Simulation summary

substitutional C_Si at the coincidence boundary between B20 CoSi (001) and bcc Ta (110), solute coverage 1 atom per 1.15 nm², 6:15 coincidence cell, 1° rotation, Ta strained 2.7% and -3.2% / RPBE (remark: not checked against measurements; an idealized interface, with no sites tried inside the Ta; a lower structure may exist; a lower, rearranged form isn't counted; the interface was relaxed in a higher electronic state) / segregation energy from a substitutional site in bulk CoSi (negative if bound) (most stable site) -2.68 eV